Simulation summary

KNCO (R3m) / LDA (remark: doubtful) / hole mass (harmonic mean over directions): 2.567 m_e
HfTi3O8 (Pm), +2% biaxial strain in the (001) plane / SCAN / hole mass (harmonic mean over directions): 2.215 m_e
tetragonal Hf2ZrSiO8 (#119), under biaxial strain of +1.5% in the (001) plane, other dimensions fixed / vdW-DF-cx / hole mass (harmonic mean over directions): 3.879 m_e
AgBiCl4 (silver bismuth chloride), two-dimensional crystal, +4% uniaxial strain along the shortest lattice vector / PBEsol (remark: doubtful) / hole mass (harmonic mean over directions): 1.341 m_e
CdZnGa4O8 (C2/m) / r²SCAN+D3(BJ) (remark: doubtful) / hole mass (harmonic mean over directions): 1.667 m_e
KBiHf2O6 (Pmm2), +3% uniaxial strain along [100] / PBEsol (remark: doubtful) / hole mass (harmonic mean over directions): 1.671 m_e / energy relative to the unstrained cell: 8.212 meV/atom
ScAlO3 (R32), on the lattice of InAlO3 / PBEsol / hole mass (harmonic mean over directions): 1.118 m_e
orthorhombic thallium lead triiodide (#63), strained +3% in shear between [001] and [100] / LDA / hole mass (harmonic mean over directions): 0.766 m_e